{"formula": "fluorite HfO2", "xc": "SCAN", "remark": "doubtful: it includes the strain energy of another functional's geometry", "energy relative to the Pca21 structure [meV/atom]": 68.29}